Computed values

[r2SCAN+rVV10] monoclinic Hg3SeS2 (Cc): magnetization M = 0.00 Bohr magnetons per atom
[r2SCAN+U] tetragonal SrVO3 (P4/mbm): magnetization M = 0.00 Bohr magnetons per atom